- langasite-type Sr3Al3NbSi2O14, mobile holes (h⁺): HSE06+SOC S (600 K, doping 1e+18 cm⁻³) 785 μV K⁻¹, S (600 K, doping 1e+19 cm⁻³) 586 μV K⁻¹, S (600 K, doping 1e+20 cm⁻³) 388 μV K⁻¹, S (600 K, doping 1e+21 cm⁻³) 185 μV K⁻¹
- CsAs3O8 [C2/c], 600 K: r2SCAN Λ_median of heat-carrying phonons 2.6 nm, median heat-carrier speed 2.0 km s⁻¹, median relaxation time τ of the heat carriers 1.3 ps
- AuCrTe4 [P2/m], Cr 2p core level, reference: chromium, in space group 229: r2SCAN core-level binding energy referenced to the Fermi level 573.82 eV, core-level shift (CLS) -0.44 eV, initial-state contribution to the core-level shift -0.68 eV, final-state contribution to the core-level shift 0.24 eV
- MoO2F2 [Pmc21], holes: HSE06+SOC S (300 K, doping 1e+18 cm⁻³) 636 μV K⁻¹, S (300 K, doping 1e+19 cm⁻³) 438 μV K⁻¹, S (300 K, doping 1e+20 cm⁻³) 239 μV K⁻¹, S (300 K, doping 1e+21 cm⁻³) 56 μV K⁻¹
- verbeekite (palladium diselenide): HSE06+SOC undoped electrical conductivity over relaxation time along the best-conducting direction at 600 K 0.056 ×10¹⁸ per Ω m s, undoped electrical conductivity over relaxation time along the best-conducting direction at 900 K 0.93 ×10¹⁸ per Ω m s, intrinsic conductivity per relaxation time σ/τ at 600 K along the second most conductive axis 0.031 ×10¹⁸ per Ω m s, intrinsic conductivity per relaxation time σ/τ at 900 K along the second most conductive axis 0.52 ×10¹⁸ per Ω m s, σ/τ (no doping, third principal direction, T = 600 K) 0.011 ×10¹⁸ per Ω m s, σ/τ (no doping, third principal direction, T = 900 K) 0.22 ×10¹⁸ per Ω m s
- RbEu(SO4)2 [C2/c], 600 K: r2SCAN cubic-to-harmonic force ratio in percent at classical thermal displacements 19, percentage of the inverse lifetime of heat-carrying phonons due to four-phonon collisions 23, percent of lattice heat conduction due to interband phonon tunneling 44
- potassium praseodymium bromide K2PrBr5 [Pnma]: r2SCAN+rVV10 (remark: 4f levels left out) E_above_hull 0.0 meV per atom, theoretical density 4.07 g cm⁻³
- Ca2MnSbO6 [P21/m]: r2SCAN+U one-dimensional r.m.s. amplitude of vibration of calcium atoms at 0 K 0.048 Å, one-dimensional r.m.s. amplitude of vibration of manganese atoms at 0 K 0.038 Å, one-dimensional r.m.s. amplitude of vibration of antimony atoms at 0 K 0.028 Å, one-dimensional r.m.s. amplitude of vibration of oxygen atoms at 0 K 0.057 Å
- Cr(SO4)F [P-1], 300 K: r2SCAN+U frequency below which phonons contribute 50% of κ_L in 100 nm grains 103 1/cm, frequency below which phonons contribute 90% of κ_L in 100 nm grains 371 1/cm
- CaLaPS [R3m]: r2SCAN+rVV10 (remark: without LO-TO splitting) maximum zone-center phonon frequency (no LO-TO splitting) 280 1/cm
- intermetallic YCo3Ga2 [P6/mmm]: r2SCAN percentage lattice strain Δa/a at 1% volume dilatation 0.33, percent change in lattice parameter c per 1% change in volume 0.35
- Hf2N2S [P-3m1], mobile holes (h⁺): HSE06+SOC (PF/τ)_max (300 K) 2.8 ×10¹⁰ W/(m K² s), (PF/τ)_max (600 K) 8.1 ×10¹⁰ W/(m K² s), (PF/τ)_max (900 K) 17 ×10¹⁰ W/(m K² s)
- C15 ZrMo2: r2SCAN phonon free energy at 50 K 33 meV per atom, phonon free energy at 100 K 30 meV per atom, phonon free energy at 200 K 14 meV per atom, phonon free energy at 298 K -13 meV per atom, phonon free energy at 600 K -139 meV per atom, phonon free energy at 1000 K -366 meV per atom
- CuIn3Sb2Te2 [P-4m2]: r2SCAN+rVV10 enthalpy of formation -0.26 eV per atom
- Sc4Zr3O12 (scandium zirconate) [P1]: r2SCAN (remark: signs depend on the cell's orientation) piezoelectric stress coefficient e21 0.06 C m⁻², piezoelectric stress coefficient e22 0.05 C m⁻², piezoelectric stress coefficient e23 -0.08 C m⁻², piezoelectric stress coefficient e24 -0.03 C m⁻², piezoelectric stress coefficient e25 0.02 C m⁻², piezoelectric stress coefficient e26 0.03 C m⁻²
- NaLiSiF6 [P312], 300 K: r2SCAN a-axis lattice thermal conductivity 2.9 W/(m K), κ_ph ∥ b 2.9 W/(m K), κ_L,c 1.9 W/(m K)
- AsSeS [P21]: r2SCAN+rVV10 atomic volume 26.7 Å³ per atom
- yttrium scandium nitride YSc2N3 [Immm], 600 K: r2SCAN phonon thermal conductivity (κ_ph) 5.3 W/(m K), κ_L (isotopically pure) 5.3 W/(m K), lattice thermal conductivity including grain-boundary scattering (100 nm grains) 4.1 W/(m K), thermal diffusivity due to phonons 1.7 mm²/s, volumetric heat capacity at constant volume 3.11 MJ/(m³ K), heat-capacity-weighted mean anharmonic linewidth relative to frequency (%) 5.5
- strontium bismuth indium oxide Sr2BiIn3O8 [R3m], 300 K: r2SCAN cubic-to-harmonic force ratio in percent at classical thermal displacements 18, percentage of the inverse lifetime of heat-carrying phonons due to four-phonon collisions 5, percent of lattice heat conduction due to interband phonon tunneling 7
- C7H3N2O6Rb [C2/c]: r2SCAN+rVV10 (remark: without LO-TO splitting) maximum zone-center phonon frequency (no LO-TO splitting) 3219 1/cm
- strontium cadmium arsenide SrCd2As2 [P-3m1]: r2SCAN+rVV10 and r2SCAN frequency of the strongest IR mode 163 1/cm, maximum IR mode intensity 883 km/mol, total IR intensity 1352 km/mol, maximum polar LO phonon wavenumber 204 1/cm
- Pb2WO5 [C2/m], holes: r2SCAN+SOC S (900 K, doping 1e+18 cm⁻³) 729 μV K⁻¹, S (900 K, doping 1e+19 cm⁻³) 531 μV K⁻¹, S (900 K, doping 1e+20 cm⁻³) 332 μV K⁻¹, S (900 K, doping 1e+21 cm⁻³) 134 μV K⁻¹
- CrOCl (chromium(III) oxide chloride) [Pmmn]: HSE06 ε_∞ 4.04, refractive index 2.01, birefringence 0.289, below-gap reflectance 0.113, α_e 5.70 Å³ per formula unit
- PS2 [C2]: r2SCAN+rVV10 phonon free energy at 50 K 48 meV per atom, phonon free energy at 100 K 44 meV per atom, phonon free energy at 200 K 29 meV per atom, phonon free energy at 298 K 5 meV per atom, phonon free energy at 600 K -108 meV per atom, phonon free energy at 1000 K -316 meV per atom
- MnVF5·2H2O [Imma]: r2SCAN+U square root of the a-axis mean-square displacement of F at 298 K 0.111 Å, F rms displacement from equilibrium along b, ⟨u_b²⟩^(1/2), at 298 K 0.132 Å, root mean square atomic displacement (F, ∥ c, 298 K) 0.138 Å
- magnesium mercury telluride MgHg2Te3 [Cc], electrons in the conduction band: r2SCAN+SOC (remark: The undoped crystal's own electrons and holes change the coefficient by 10 μV/K or more up to 10¹⁸ per cm³ at 900 K, and the second set's often at heavier doping and lower temperature too. Those values hang on the gap, and on giving electrons and holes the same relaxation time. r2SCAN usually makes a gap too narrow. HSE06 gives these bands a gap of 0.77 eV) peak τ-scaled power factor σS²/τ at 900 K under the constraint abs(S) ≥ 100 μV K⁻¹ 4.8 ×10¹⁰ W/(m K² s)
- calcium indium antimonide Ca5In2Sb6 [Pbam]: r2SCAN+rVV10 phonon free energy at 50 K 22 meV per atom, phonon free energy at 100 K 16 meV per atom, phonon free energy at 200 K -10 meV per atom, phonon free energy at 298 K -47 meV per atom, phonon free energy at 600 K -206 meV per atom, phonon free energy at 1000 K -476 meV per atom
- stibnite antimony(III) sulfide, electrons in the conduction band: r2SCAN+SOC (PF/τ)_max (300 K) 12 ×10¹⁰ W/(m K² s), (PF/τ)_max (600 K) 22 ×10¹⁰ W/(m K² s), (PF/τ)_max (900 K) 30 ×10¹⁰ W/(m K² s)
- Tm2Cu(SO4)2(TeO3)2 [P-1]: r2SCAN thulium phonon band centre 127 1/cm, copper phonon band centre 207 1/cm, tellurium phonon band centre 188 1/cm, sulfur phonon band centre 687 1/cm, oxygen phonon band centre 482 1/cm
- BaZn3V2O8(OH)2 [R-3m], electrons in the conduction band: r2SCAN+SOC (PF/τ)_max (300 K) 12 ×10¹⁰ W/(m K² s), (PF/τ)_max (600 K) 12 ×10¹⁰ W/(m K² s), (PF/τ)_max (900 K) 11 ×10¹⁰ W/(m K² s)
- silver iridium sulfide AgIrS2 [P21/m]: r2SCAN+SOC (remark: The undoped crystal's own electrons and holes change the coefficient by 10 μV/K or more up to 10¹⁸ per cm³ at 900 K, and the second set's often at heavier doping and lower temperature too. Those values hang on the gap, and on giving electrons and holes the same relaxation time. r2SCAN usually makes a gap too narrow. HSE06 gives these bands a gap of 1.82 eV) undoped electrical conductivity over relaxation time along the best-conducting direction at 600 K 0.00076 ×10¹⁸ per Ω m s, undoped electrical conductivity over relaxation time along the best-conducting direction at 900 K 0.040 ×10¹⁸ per Ω m s, intrinsic conductivity per relaxation time σ/τ at 600 K along the second most conductive axis 0.00062 ×10¹⁸ per Ω m s, intrinsic conductivity per relaxation time σ/τ at 900 K along the second most conductive axis 0.035 ×10¹⁸ per Ω m s, σ/τ (no doping, third principal direction, T = 600 K) 0.00056 ×10¹⁸ per Ω m s, σ/τ (no doping, third principal direction, T = 900 K) 0.031 ×10¹⁸ per Ω m s
- Ag2NiPdO4 [P2/m]: r2SCAN+U enthalpy of formation -0.70 eV per atom